First-principles data

HfMnGaC in P-6m2 was studied in TM, where its net magnetic moment μ equals 0.35 Bohr magnetons per atom. Within PBEsol+U, manganese(II) oxide in R-3m (-3.6% biaxial strain parallel to (0001)) is found to have a net magnetic moment μ of 0.00 Bohr magnetons per atom. Within r2SCAN, CoRhAu in P4/nmm is found to have a net magnetic moment μ of 1.01 Bohr magnetons per atom. MnB2GeO6 in R-3 (AFM, alternating (10-10) planes) was studied in HSE06, where its net magnetic moment μ equals 0.00 Bohr magnetons per atom. VSnS3Se in Ima2 (-1% biaxial strain parallel to (001)) was studied in PBEsol, where its net magnetic moment μ equals 0.15 Bohr magnetons per atom. Within r2SCAN, copper molybdate-III (remark: not the ground state) is found to have a net magnetic moment μ of 0.17 Bohr magnetons per atom. Within r2SCAN+D3(BJ), K2CuC2O6 in Fdd2 (under 9 GPa) is found to have a net magnetic moment μ of 0.09 Bohr magnetons per atom. MnFeCo3Ni3 in P4mm (+1.2% biaxial strain parallel to (001)) was studied in SCAN, where its net magnetic moment μ equals 1.68 Bohr magnetons per atom.